First-principles data

monoclinic ZrO2 (P21/c), niobium–yttrium complex (Nb_Zr–Y_Zr), q = -1, S = 1/2, approximately C1 symmetry by r2SCAN on HSE06 geometries → total spin population on the Nb atoms 0.72 electrons, total spin population on the O atoms 0.20 electrons, total spin population on the Y atoms 0.00 electrons, total spin population on the Zr atoms 0.08 electrons